## α-GaN, Va_{Ga}-S_{N}, charge -1, spin 1/2, about C1 symmetry, nucleus: N with 3 Ga at 1.93 to 1.94 Å, with the most spin
r2SCAN on HSE06 geometries results
remark: in a test radical the isotropic part was over 25% off the all-electron value
isotropic ¹⁴N hyperfine coupling a: 62.3 MHz
axial ¹⁴N hyperfine coupling b (A∥ = a + 2b): 37.9 MHz